DFT results

[PBEsol on HSE06 geometries] carbon (C) (Fd-3m), complex of substitutional germanium and substitutional beryllium, charge -1, spin 1/2, about C3v symmetry, nucleus: C with 4 C at 1.53 to 1.56 Å, 3.77 Å from the atom with the most spin, mean of 3 alike: A_iso(¹³C) = 18.5 MHz, dipolar part of the ¹³C hyperfine interaction, (A∥ − A_iso)/2 = 2.88 MHz, atomic spin population (Voronoi partitioning) = 0.027 electrons